Computed values

crystal; symmetry; functional; result
Cu1 Lu1 O2; R-3m; r2SCAN; "density 7.76 g/cm³; energy above competing phases 31 meV/atom; cohesive energy 6.05 eV/atom"
C5 Ti4 W1; I4/m; r2SCAN; "density 7.16 g/cm³; energy above competing phases 4 meV/atom; cohesive energy 7.31 eV/atom; states at Fermi level 0.26 per eV per atom"